Computed values

Compound	Space group	Case	Functional	DOS within ~0.2 eV of E$_F$ [states/eV per atom]	Spin polarization around the Fermi energy [%]	Maximum site-projected spin moment [μ_B]
NiCoRu	I4mm	(110)-oriented surface, 10.8 Å film	PBEsol	1.546	-11.97	1.519